Computed values

* Pb3Zr2O7 in I4/mmm: HSE03 theoretical smallest direct gap 2.865 eV